We ran DFT-r2SCAN on AuRh$_{2}$Sc$_{3}$ in P4/mmm, No. 123 and found that its average volume per atom is 17.5 A^3/atom.
We ran r²SCAN+U on MnO$_{6}$PtSn in P4$_{2}$nm, No. 102 and found that its largest magnetic moment from the spin density integrated over an atomic sphere is 2.63 μ_B and its total energy of the lowest non-AM ordering minus that of the lowest AM ordering is -4.5 meV per magnetic atom.
We ran r²SCAN+U on CaNiO$_{12}$P$_{3}$Ti in R3c, No. 161 and found that its d$_{NN}$(P–O) is 1.51 Å, its d$_{NN}$(Ti–O) is 1.88 Å, its d$_{NN}$(Ni–O) is 1.93 Å and its d$_{NN}$(Ca–O) is 2.34 Å.
We ran r²SCAN+rVV10 on Bi$_{3}$In$_{4}$Mg$_{2}$ in P$\bar{1}$, No. 2 and found that its average volume per atom is 27.8 A^3/atom.
When AuCl$_{6}$PdRb in Cm, No. 8 is calculated with r²SCAN+rVV10, the convex hull distance ΔE$_{hull}$ is 69 meV per atom, the crystal binding energy relative to isolated atoms is 2.84 eV/atom, the theoretical density is 4.11 g/cm³ and the ΔE$_{f}$ with SOC is -0.964 eV/atom.
We ran r²SCAN+U shifted to the HSE06 gap on Ba$_{2}$Fe$_{2}$O$_{5}$ in P4/mmm, No. 123 and found that its calculated absorption onset relative to the band gap is 1.04 eV, its energy at which direct absorption first reaches 10 per micrometre is 3.81 eV, its α$_{direct}$ at λ = 589 nm is 0.00 per μm and its η$_{max}$ of an ideal 0.5 μm thick solar cell (direct transitions only) is 2.2 %.
When CeO$_{5}$Pu in C2/c, No. 15 is calculated with DFT-HSE06, the calculated minimum direct band gap is 2.36 eV.
When zinc-blende AgI is calculated with r²SCAN+rVV10, the average atomic basin volume of silver from Bader analysis is 25.5 Å³ and the average atomic basin volume of iodine from Bader analysis is 43.6 Å³.
We ran DFT-r2SCAN on BLa$_{3}$O$_{9}$Te in P6$_{3}$, No. 173 and found that its d$_{NN}$(B–O) is 1.37 Å, its d$_{NN}$(Te–O) is 1.91 Å and its d$_{NN}$(La–O) is 2.38 Å.
We ran DFT-r2SCAN on CoCu$_{2}$PdSc$_{4}$ in R$\bar{3}$m, No. 166 and found that its free-carrier plasma frequency is 3.31 eV, its root-mean-square Fermi velocity is 3.38 ×10⁵ m/s, its electrical resistivity times electron MFP is 15.9 ×10⁻¹⁶ Ω m², its lowest free-carrier plasma energy is 2.70 eV, its largest principal plasma frequency is 3.58 eV and its product of bulk resistivity and mean free path (ρ$_{0λ}$) along the optimal axis is 13.7 ×10⁻¹⁶ Ω m².
When F$_{13}$K$_{2}$ in P$\bar{1}$, No. 2 is calculated with DFT-r2SCAN, the formation enthalpy is -0.81 eV/atom.
We ran DFT-HSE06 on NpCm2O6 in P-3m1 and found that its calculated minimum direct band gap is 1.98 eV.
We ran r²SCAN+rVV10 on AmPo$_{6}$Tl$_{9}$ in I4/m, No. 87 and found that its average Am Bader charge is 1.35 e, its average Tl Bader charge is 0.32 e and its average Po Bader charge is -0.70 e.
We ran r²SCAN+U on CuO$_{6}$RhTe in C2/c, No. 15 and found that its (ρλ)_max (worst transport axis) is 78.4 ×10⁻¹⁶ Ω m² and its degree of spin polarization of the current is -100 %.
We ran DFT-HSE06 on TiCoPtAl in F-43m and found that its calculated band gap in one spin channel is 1.26 eV.
When RhV$_{5}$W$_{4}$ in P4/mmm, No. 123 is calculated with DFT-r2SCAN, the reflectivity (450 nm) is 56 %, the reflectivity (550 nm) is 55 %, the reflectivity (633 nm) is 62 % and the reflectivity (650 nm) is 64 %.